Calculated properties

At the HSE06 (partly with r²SCAN force constants) + T-matrix and Boltzmann transport level, La_Ga in wurtzite GaN (neutral defects, 1 × 10²⁰ cm⁻³, directionally averaged) (remark: the same calculation in r2SCAN missed its lab check; from a small supercell, whose images affect the defect strongly) shows a lattice thermal conductivity at 300 K with defect scattering from the mass difference only of 146 W/(m·K) and a LTC at 300 K with the defect modelled solely by changes in interatomic force constants of 109 W/(m·K).
At the r²SCAN+rVV10 on rev-vdW-DF2 geometries level, an ordered monolayer of the thiol C6H6S (R-SH → RS* + H*, R = phenyl, H* on a surface anion) on ZrO2(-111) (monoclinic, clean surface) (remark: this kind of calculation missed its lab check; at one density or more, protons moved, so the layer isn't quite the equation's product) shows an energetically most favourable coverage on a per-molecule basis, of 2.25 and 4.51 of 2.25 molecules/nm².
At the r²SCAN-D4/SMD//B3LYP-D4 level, NH3-assisted hydrolysis of the Si–O bond in the SiO2 cluster model Si(OSiH3)2F-OSiH3 in aqueous solution (plus 3 explicit H2O, etchant conc. 1 M, proceeding associatively) (remark: this method missed its lab check; the change with temperature is unreliable) shows a log10 of the per-bond transition state theory rate in s⁻¹ at 80 °C in 1 M etchant of 3.0.
At the RPBE//rev-vdW-DF2 level, H2 on the (110) surface of molybdenum precovered with 8.0 hydrogen atoms per nm² (1.12 nm² of surface per periodic cell) (remark: the same calculation in rev-vdW-DF2 missed its lab check on clean surfaces; it may split as it lands) shows an adsorption energy ΔE_ads (exothermic negative) of -0.09 eV and a change in adsorbate binding energy from the clean surface (positive = weakened, negative = strengthened) of 0.12 eV.
According to PW6B95-D3(BJ)//ωB97X-D3(BJ), the prereaction complex for the ligand exchange VOCl3(g) + Al(CH3)3(g) → VO(CH3)Cl2(g) + Al(CH3)2Cl(g) (in the singlet electronic state) (remark: not checked against measurements) has an enthalpy change from the free reactants at 298 K of -44.6 kJ/mol.
According to harmonic transition-state theory on rev-vdW-DF2, the reaction TaCp(CO)4* → TaCp(CO)3* + CO* on Al-terminated Al3Ta(110) precovered with 17.2 Al per nm² (1.86 nm² of surface per periodic cell) (remark: this method missed its lab check on clean surfaces' barriers; may be too fast, as any rise to the separated fragments isn't counted) has a log10 k_f(200 °C) in s⁻¹ of 5.0, a log10 k_f(300 °C) in s⁻¹ of 6.4, a log10 k_f(400 °C) in s⁻¹ of 7.5 and a log10 of the reaction probability per gas-surface collision at 300 °C of -7.4.
According to scalar-relativistic ωB97M-V, a neutral B atom interacting with a neutral Se atom in vacuum (zero of energy at infinitely separated atoms, lowest electronic state obtained) (remark: not checked against measurements) has an interatomic potential energy U(r) at r = 0.35 Å of 1017.6 eV, an interatomic potential energy U(r) at r = 0.4 Å of 727.1 eV, an interatomic potential energy U(r) at r = 0.45 Å of 522.4 eV, an interatomic potential energy U(r) at r = 0.5 Å of 381.4 eV, an interatomic potential energy U(r) at r = 0.6 Å of 215.3 eV and an interatomic potential energy U(r) at r = 0.7 Å of 130.1 eV.
According to transition-state theory on optB88-vdW//r²SCAN+rVV10, HfCl4 adsorbed on a full inhibitor layer of pyridine (bound by pyridine → pyridine*; 2.5 per nm²) on bare Ru(0001) (1.57 nm² cell, gas at 10 Pa) (remark: not checked against measurements; the inhibitors move aside, over an unknown barrier; with estimated vibrations) has a common logarithm of the fraction of sites occupied by the intact molecule at equilibrium at 250 °C, disregarding reactions of -2.9.
At the rev-vdW-DF2//r²SCAN+rVV10 level, Si2Cl6 adsorbed on a full inhibitor layer of butanethiol (bound by BuSH → C4H9S* + ½ H2; 6.1 per nm²), less one molecule per cell, on clean (111) surface of copper (cell footprint 1.48 nm²) (remark: not checked against measurements) shows an energy change on adsorption of the intact molecule (negative if bound) of -0.53 eV.
At the HSE06 level, a N_C-v_C pair in cubic diamond (C) (charge -1, spin 1, about C3v symmetry, nucleus: C with 4 C at 1.54 to 1.56 Å, 2.45 Å from the atom with the most spin, mean of 6 alike) shows an isotropic HFCC for ¹³C of 14.7 MHz, a ¹³C anisotropic hyperfine parameter b (A∥ = a + 2b) of 1.91 MHz, a Voronoi atomic spin population ρ of 0.029 electrons, a site-projected net spin of s character (PAW sphere) of 0.004 electrons and an integrated p spin density inside the atomic PAW sphere of 0.018 electrons.
At the a collision-limit estimate on CCSD(T)//PBE0-D3(BJ) level, the gas-phase reaction Si(OH)3 → Si(OH)2 + OH (remark: not checked against measurements) shows an upper bound on log10(k∞/s⁻¹) at 200 °C of -19.1, an upper bound on log10(k∞/s⁻¹) at 300 °C of -12.8 and an upper bound on log10(k∞/s⁻¹) at 400 °C of -8.4.
At the RPBE ΔSCF on r²SCAN+rVV10 geometries level, an Al atom (bonded to 3 Cl, and to Co of the surface) of intact adsorbed AlCl3 on CoSi2(111) without adsorbates, its outer trilayer consisting of one Co plane between two Si planes (surface coverage 0.91 nm⁻²) (remark: its lab check passed, but had no case like this; its calibration, in a metal, may not carry over) shows a binding energy of the Al 2p3/2 photoemission line (zero at the Fermi level, calibrated using one measured line) of 74.08 eV.
At the ωB97M-V/SMD//B3LYP-D4 with no outer waters level, [Y(HO2)(H2O)6]²⁺ in aqueous solution (distorted dodecahedral, singlet, ligand bound by 1 O and 1 OH, protonated at coordinated O; ligand, in any protonation state: peroxide) shows an Y charge in Knizia's intrinsic atomic orbital scheme of 1.48 e, a net charge on the HO2 ligand from IAO population analysis of -0.54 e, an average IAO charge per water ligand of 0.18 e and a most positive IAO partial charge among the hydrogen atoms of 0.436 e.
At the PBEsol level, wurtzite GaN with 50% Sc on the cation sublattice (film orientation (0001), -2% biaxial strain, Ga24Sc24N48 simulation cell, one quasi-random structure) (remark: not checked against measurements) shows an open-circuit LA velocity along c, v_L^D of 6.79 km s⁻¹.
According to r2SCAN, an In atom (neighbours O at 2.01, 2.07 and 2.17 Å; nearest metal Zn at 3.36 Å; 1.79 Å from the defect) with the most spin in its sphere at an O vacancy (charge +1; the missing O was bonded to 3 In; nearest metals In at 1.8 Å, In at 2.0 Å, In at 2.2 Å, In at 3.6 Å and In at 3.6 Å) in a-InZnO (In:Zn = 5:1) (remark: a learned potential made the glass; this form is never the stable one in HSE06) has a spin-up minus spin-down s-electron count in the atomic PAW sphere of 0.084 electrons, a p component of the local spin magnetization in the PAW sphere of 0.082 electrons and a net spin of d character in the atom's projector augmented-wave sphere of 0.003 electrons.
At the r²SCAN-D4/SMD//B3LYP-D4 level, the cleavage of the Si-N bond in Si(NHSiH3)2(NH2)-NH2 (a Si3N4 model cluster) by aqueous F⁻ (plus 3 explicit H2O, etchant conc. 1 M, proceeding associatively) (remark: this method missed its lab check; the change with temperature is unreliable; ωB97M-V's Si-N barriers are far below those from measured etch rates) shows a log10 of the per-bond transition state theory rate in s⁻¹ at 80 °C in 1 M etchant of 3.6.